PET-MAD-S 1.6 (machine-learned potential) run on Al4InN6Sc (P3m1) finished: isotropic shear modulus μ (Hill approximation) = 85.23 GPa, modulus of elasticity (Hill average) = 220.6 GPa, C11 = 308.1 GPa, C12 = 116.0 GPa, C13 = 110.0 GPa, C33 = 321.6 GPa
r2SCAN meta-GGA run on AlSe8V4 (F-43m) finished: DOS near EF (about ±0.4 eV) = 0.321 states/eV per atom, highest spin moment of any atom = 1.495 μB
SevenNet-0 (machine-learned potential) run on BeMgO2 (P3m1) finished: bulk modulus K = 135 GPa
DFT (PBE) run on C5HfTa2V2 (Immm), +1.6% (010) biaxial strain (remark: doubtful: the k-mesh, or the interpolation on it, may be too coarse) finished: DOS near EF (about ±0.2 eV) = 0.386 states/eV per atom